How well do first-principles methods describe Ba2DyCu4O8 (Cmmm)?

Debye temperature. Calculations give 385 K with DFT (r2SCAN). Experiment gives 445 K (Dy124, calorimetric, effective value at 100 K, specific heat).